Simulation summary

When Mo₃Ti (#225) is calculated with rev-vdW-DF2, the volume per atom is 15.5 Å3/atom.
We ran LDA on RhNa₂O₂F (#164) (remark: doubtful: it includes the strain energy of another functional's geometry) and found that its formation enthalpy is -1.94 eV atom⁻¹.
We ran GGA-PBEsol on SiGe (#187) (+1% biaxial strain parallel to (0001), zero out-of-plane strain) and found that its ΔE vs. the undeformed cell is 2.713 meV atom⁻¹ and its mean in-plane stress σ_∥ (positive = tensile) is 2.021 GPa.
We ran HISS on FeRuRhGe (F-43m) and found that its calculated band-gap energy is 0.00 eV.